Computed values

PBEsol + Landauer transport run on Al impurity at the hcp Ru (10-11)[1-210] symmetric tilt GB, replacing Ru, 1.52 solute atoms per nm² (remark: the same calculation in r2SCAN missed its lab check on pure metals' clean boundaries; may not be converged) finished: RA_doped − RA_clean = 0.184 fΩ m², specific resistance (resistance × area) = 0.468 fΩ m², R̄ = 43.1 %, Landauer–Büttiker conductance per unit area = 0.9206 ×10¹⁵ S/m²
r2SCAN + Landauer transport run on Zn at the Σ5 (310)[001] symmetric tilt grain boundary in fcc Cu, substituting for Cu, 4.95 solute atoms per nm² (remark: this method missed its lab check on pure metals' clean boundaries; may not be converged) finished: RA_doped − RA_clean = -0.019 fΩ m², specific resistance (resistance × area) = 0.134 fΩ m², R̄ = 13.3 %, Landauer–Büttiker conductance per unit area = 0.9931 ×10¹⁵ S/m²
PBEsol + Landauer transport run on S at the Σ11 (113)[1-10] symmetric tilt grain boundary in fcc Ir, substituting for Ir, 1.17 solute atoms per nm² (remark: the same calculation in r2SCAN missed its lab check on pure metals' clean boundaries; may not be converged) finished: RA_doped − RA_clean = 0.058 fΩ m², specific resistance (resistance × area) = 0.336 fΩ m², R̄ = 40.8 %, Landauer–Büttiker conductance per unit area = 1.214 ×10¹⁵ S/m²
LAK + Landauer transport run on W-substituted Σ5 (310)[001] STGB (Ru site) of CsCl-type RuAl, solute coverage 3.55 atoms/nm² (remark: the same calculation in r2SCAN missed its lab check on pure metals' clean boundaries; may not be converged) finished: RA_doped − RA_clean = 1.2 fΩ m², specific resistance (resistance × area) = 3.77 fΩ m², R̄ = 83.1 %, Landauer–Büttiker conductance per unit area = 0.2202 ×10¹⁵ S/m²
r2SCAN + Landauer transport run on Cl at the grain boundary of a Σ3 (112)[1-10] symmetric tilt bicrystal of fcc Rh, replacing Rh, 5.65 solute atoms per nm² (remark: this method missed its lab check on pure metals' clean boundaries; may not be converged) finished: RA_doped − RA_clean = 0.243 fΩ m², specific resistance (resistance × area) = 0.610 fΩ m², R̄ = 58.6 %, Landauer–Büttiker conductance per unit area = 0.9597 ×10¹⁵ S/m²
LAK + Landauer transport run on Sn-substituted Σ5 (310)[001] STGB (Ni site) of CsCl-type NiAl, solute coverage 3.86 atoms/nm² (remark: the same calculation in r2SCAN missed its lab check on pure metals' clean boundaries; the solute changed the boundary's structure; may not be converged) finished: RA_doped − RA_clean = 0.389 fΩ m², specific resistance (resistance × area) = 0.984 fΩ m², R̄ = 49.5 %, Landauer–Büttiker conductance per unit area = 0.5035 ×10¹⁵ S/m²
r2SCAN + Landauer transport run on interstitial O at the asymmetric 48.9° Σ51 (1 -4 0)/(-10 -2 7) grain boundary in bcc Mo, site ranked 10 of 121 by stability with a machine-learned interatomic potential (1 = most stable), 0.81 solute atoms/nm² (remark: this method missed its lab check on pure metals' clean boundaries; the solute changed the boundary's structure) finished: RA_doped − RA_clean = 0.015 fΩ m², specific resistance (resistance × area) = 1.03 fΩ m², 1 − T̄ for electrons incident from the (1 -4 0) grain (T̄ = mean transmission probability) = 56.7 %, 1 − T̄ for electrons incident from the (-10 -2 7) grain (T̄ = mean transmission probability) = 54.5 %, Landauer–Büttiker conductance per unit area = 0.5382 ×10¹⁵ S/m²
r2SCAN + Landauer transport run on ruthenium on the Sc sublattice at the Σ5 (210)[001] symmetric tilt grain boundary in L1₂-ordered Al3Sc, solute coverage 0.89 atoms/nm² (remark: this method missed its lab check on pure metals' clean boundaries; may not be converged; the boundary changed form in its last relaxation) finished: RA_doped − RA_clean = 0.33 fΩ m², specific resistance (resistance × area) = 1.87 fΩ m², R̄ = 51.9 %, Landauer–Büttiker conductance per unit area = 0.2772 ×10¹⁵ S/m²